Calculated properties

| crystal | symmetry | system | theory | remark | result |
|---|---|---|---|---|---|
| amorphous Hf2Si2O5N2 | - | one H2O molecule, at one cell's lowest site, centred 2.45 Å from the nearest atom of the undisturbed glass, closest contact H to O 1.98 Å | r²SCAN on r²SCAN+rVV10 geometries | not checked against measurements; a learned potential made the glass; for the intact gas, which may also react with the glass | solution energy (from the free gas, negative if bound) -1.07 eV |
| Mo3Si | Pm-3n | Bi on Si's site | optB86b-vdW on r²SCAN geometries | not checked against measurements | solution energy (against bulk Bi and bulk Si) 3.63 eV |
| RuSi | No. 221 | Pt_Ru defect, chemical potentials bounded by the elemental phases or spontaneous vacancy formation, competing compounds not considered | RPBE on r²SCAN geometries | not checked against measurements; may not be converged with the cell's size | solution energy (Ru-rich, Pt from bulk Pt) 0.50 eV; solution energy (Si-rich, Pt from bulk Pt) 0.03 eV |
| AlOs | No. 221 | Li_Al defect | RPBE on r²SCAN geometries | not checked against measurements | solution energy (against bulk Li and bulk Al) 2.14 eV |
| amorphous GeS2 | - | one CH4 molecule, at one cell's lowest site, centred 3.81 Å from the nearest atom of the undisturbed glass, closest contact H to S 3.12 Å | rev-vdW-DF2 on r²SCAN+rVV10 geometries | not checked against measurements; a learned potential made the glass | solution energy (from the free gas, negative if bound) -0.35 eV |
| amorphous HfAl2O5 | - | one H2 molecule, at one cell's lowest site, centred 2.29 Å from the nearest atom of the undisturbed glass, closest contact H to O 2.01 Å | r²SCAN+rVV10 | not checked against measurements; a learned potential made the glass; for the intact gas, which may also react with the glass | solution energy (from the free gas, negative if bound) 0.34 eV; zero-point correction to the solution energy 0.15 eV |
| WC | P-6m2 | Y on W's site, rich limits set by the pure elements or spontaneous vacancies, ignoring other compounds | optB86b-vdW on r²SCAN geometries | not checked against measurements; may not be converged with the cell's size | solution energy (W-rich, Y from bulk Y) 3.74 eV; solution energy (C-rich, Y from bulk Y) 3.24 eV |
| Ti₂N | No. 136 | Y_Ti defect, chemical potentials bounded by the elemental phases or spontaneous vacancy formation, competing compounds not considered | optB86b-vdW on r²SCAN geometries | not checked against measurements | solution energy (Ti-rich, Y from bulk Y) 1.88 eV; solution energy (N-rich, Y from bulk Y) -0.30 eV |